Crystal & Symmetry & System & Method & Result \\
\hline
La$_2$SnO$_2$ & I4/mmm & - & HSE & c$_{33}$ 92.94 GPa; c$_{44}$ 23.05 GPa; ν$_{VRH}$ 0.254; speed of sound (longitudinal, polycrystalline) 4.156 km/s; polycrystalline transverse sound velocity 2.388 km/s; Debye characteristic temperature from elastic data 274.2 K \\
ScZrNi$_4$Al$_2$ & P-6m2 & - & r²SCAN & c$_{33}$ 199.4 GPa; c$_{44}$ 51.93 GPa; ν$_{VRH}$ 0.331; speed of sound (longitudinal, polycrystalline) 5.929 km/s; polycrystalline transverse sound velocity 2.981 km/s; Debye characteristic temperature from elastic data 408.9 K \\
MoIr3Si5 & P3m1 & - & GGA-PBEsol & c$_{33}$ 335.1 GPa; c$_{44}$ 50.48 GPa; ν$_{VRH}$ 0.375; speed of sound (longitudinal, polycrystalline) 5.458 km/s; polycrystalline transverse sound velocity 2.442 km/s; Debye characteristic temperature from elastic data 328.1 K \\
CsLi$_2$I$_3$ & P-4m2 & - & AM05 & c$_{33}$ 17.43 GPa; c$_{44}$ 6.27 GPa; ν$_{VRH}$ 0.300; speed of sound (longitudinal, polycrystalline) 2.278 km/s; polycrystalline transverse sound velocity 1.217 km/s; Debye characteristic temperature from elastic data 119.3 K \\
Sc$_4$RuNi & I422 & under 4 GPa & r²SCAN & c$_{33}$ 190.0 GPa; c$_{44}$ 12.36 GPa; ν$_{VRH}$ 0.397; speed of sound (longitudinal, polycrystalline) 5.287 km/s; polycrystalline transverse sound velocity 2.187 km/s; Debye characteristic temperature from elastic data 278.0 K \\
CsHgInCl$_6$ & P312 & - & r²SCAN & c$_{33}$ 17.13 GPa; c$_{44}$ 6.33 GPa; ν$_{VRH}$ 0.359; speed of sound (longitudinal, polycrystalline) 2.564 km/s; polycrystalline transverse sound velocity 1.202 km/s; Debye characteristic temperature from elastic data 123.7 K \\
PbTe$_2$ & I4/mcm & - & LDA & c$_{33}$ 56.63 GPa; c$_{44}$ 21.79 GPa; ν$_{VRH}$ 0.339; speed of sound (longitudinal, polycrystalline) 2.989 km/s; polycrystalline transverse sound velocity 1.474 km/s; Debye characteristic temperature from elastic data 155.4 K \\
Zr$_8$NiPtGa$_2$ & P422 & - & r²SCAN & c$_{33}$ 172.0 GPa; c$_{44}$ 29.23 GPa; ν$_{VRH}$ 0.413; speed of sound (longitudinal, polycrystalline) 4.404 km/s; polycrystalline transverse sound velocity 1.694 km/s; Debye characteristic temperature from elastic data 211.0 K \\
LaAsO$_3$ & R3m & - & GGA-PBEsol & c$_{33}$ 33.88 GPa; c$_{44}$ 12.47 GPa; ν$_{VRH}$ 0.389; speed of sound (longitudinal, polycrystalline) 3.965 km/s; polycrystalline transverse sound velocity 1.692 km/s; Debye characteristic temperature from elastic data 210.0 K \\
MgHg$_2$ZnTe$_4$ & P-4m2 & constrained to the CdHg$_2$ZnTe$_4$ lattice & HSE & c$_{33}$ 52.71 GPa; c$_{44}$ 22.01 GPa; ν$_{VRH}$ 0.314; speed of sound (longitudinal, polycrystalline) 3.142 km/s; polycrystalline transverse sound velocity 1.635 km/s; Debye characteristic temperature from elastic data 168.7 K \\
In$_2$Al$_4$As$_5$P & P3m1 & - & GGA-PBEsol & c$_{33}$ 139.4 GPa; c$_{44}$ 27.60 GPa; ν$_{VRH}$ 0.286; calculated Vickers hardness (empirical relation) 5.135 GPa; speed of sound (longitudinal, polycrystalline) 5.162 km/s; polycrystalline transverse sound velocity 2.824 km/s \\
Ba$_2$BiBr & R-3m & constrained to the Ba$_2$BiI lattice & HSE & c$_{33}$ 20.62 GPa; c$_{44}$ 5.25 GPa; ν$_{VRH}$ 0.284; speed of sound (longitudinal, polycrystalline) 2.187 km/s; polycrystalline transverse sound velocity 1.202 km/s; Debye characteristic temperature from elastic data 110.2 K \\
Hf$_6$SnBi$_2$ & P-62m & - & r²SCAN & c$_{33}$ 161.3 GPa; c$_{44}$ 46.09 GPa; ν$_{VRH}$ 0.351; speed of sound (longitudinal, polycrystalline) 3.588 km/s; polycrystalline transverse sound velocity 1.718 km/s; Debye characteristic temperature from elastic data 202.9 K \\
lead(IV) sulfide & P6$_3$mc & - & r²SCAN+rVV10 & c$_{33}$ 29.21 GPa; c$_{44}$ 9.79 GPa; ν$_{VRH}$ 0.283 \\
VIr$_4$Ni$_3$ & I4/mmm & - & HSE & c$_{33}$ 397.0 GPa; c$_{44}$ 204.9 GPa; ν$_{VRH}$ 0.281; speed of sound (longitudinal, polycrystalline) 5.614 km/s; polycrystalline transverse sound velocity 3.100 km/s; Debye characteristic temperature from elastic data 442.8 K \\
Mg$_2$HgCdTe$_4$ & P3m1 & - & r²SCAN & c$_{33}$ 66.15 GPa; c$_{44}$ 11.18 GPa; ν$_{VRH}$ 0.346; speed of sound (longitudinal, polycrystalline) 3.293 km/s; polycrystalline transverse sound velocity 1.598 km/s; Debye characteristic temperature from elastic data 164.0 K \\